DFT results

Compound  Symmetry  Case  Theory  Result
GeSi7  Pm  neutral Ge vacancy (site 2 of 2), 32-atom cell  GFN1-xTB (tight binding)  calculated energy separation between the highest filled and lowest empty states 0.000 eV
Na2CoRuO4(010) surface  #12  thickness t = 6.1 Å  DFT (PBEsol)  electron spin polarization in an energy window around EF -10.56 %; largest single-site spin moment (m_max) 2.538 μB